r2SCAN+rVV10 predicts that amorphous gallium-germanium-silicon-sulfur (20 at.% Ga, 14 at.% Ge, 16 at.% Si and 50 at.% S) (remark: a learned potential made the glass) has an electronic dielectric constant of 7.31 and a static dielectric constant of 11.7. r2SCAN+rVV10 gives a-La₁₇.₃Hf₁₁.₇Al₈.₇O₆₂.₃ (remark: a learned potential made the glass) an electronic dielectric constant of 3.91 and a static dielectric constant of 19.4. r2SCAN+rVV10 predicts that a-SiB₀.₅N₁.₈₃₃ (2.854 g/cc) (remark: a learned potential made the glass) has an electronic dielectric constant of 4.19 and a static dielectric constant of 8.42. r2SCAN+rVV10 gives a-Ti₁₅.₂Ta₇.₉Ge₆.₃Nb₂.₂O₆₈.₄ (remark: a learned potential made the glass) an electronic dielectric constant of 4.46 and a static dielectric constant of 19.4. r2SCAN+rVV10 gives a-ITZO (In:Zn:Sn = 55:24:21) (remark: a learned potential made the glass) an electronic dielectric constant of 4.47 and a static dielectric constant of 16.7. r2SCAN+rVV10 gives a-Hf₁₂.₂La₁₁.₁Al₁₀.₇Si₃O₆₃ (remark: a learned potential made the glass) an electronic dielectric constant of 3.70 and a static dielectric constant of 16.8. r2SCAN+rVV10 predicts that a-Al₂₈.₉Ca₈.₅Si₇.₁O₃₄.₄N₂₁.₁ (remark: a learned potential made the glass) has an electronic dielectric constant of 3.33 and a static dielectric constant of 9.58. r2SCAN+rVV10 gives amorphous Si15Ge5Se80 (remark: a learned potential made the glass) an electronic dielectric constant of 5.62 and a static dielectric constant of 6.99. r2SCAN+rVV10 gives a-Ta₁₇.₃Hf₈.₅Al₅.₇O₆₈.₆ (remark: a learned potential made the glass) an electronic dielectric constant of 4.13 and a static dielectric constant of 17.2. r2SCAN+rVV10 predicts that a-Al₂₃.₁Si₈.₈Sr₈O₆₀.₂ (remark: a learned potential made the glass) has an electronic dielectric constant of 2.59 and a static dielectric constant of 8.29. r2SCAN+rVV10 gives amorphous Al68P14Si11B7 oxide (remark: a learned potential made the glass) an electronic dielectric constant of 2.54 and a static dielectric constant of 6.48. r2SCAN+rVV10 gives amorphous Si54P30Ti16 oxide (remark: a learned potential made the glass) an electronic dielectric constant of 2.52 and a static dielectric constant of 5.47. r2SCAN+rVV10 predicts that amorphous Al47B34Si19 oxynitride with 5% N (remark: a learned potential made the glass) has an electronic dielectric constant of 2.55 and a static dielectric constant of 5.97. r2SCAN+rVV10 gives a-Zr₁₃.₄La₁₁.₃Al₉.₁Nb₂.₅O₆₃.₇ (remark: a learned potential made the glass) an electronic dielectric constant of 4.10 and a static dielectric constant of 20.2. r2SCAN+rVV10 predicts that a-Si₁₇.₈B₁₅.₇P₂.₁O₆₄.₄ (remark: a learned potential made the glass) has an electronic dielectric constant of 2.14 and a static dielectric constant of 3.69. r2SCAN+rVV10 predicts that amorphous Si62H24N7O7 at 2.322 g/cm³ (remark: a learned potential made the glass) has an electronic dielectric constant of 10.9 and a static dielectric constant of 13.1.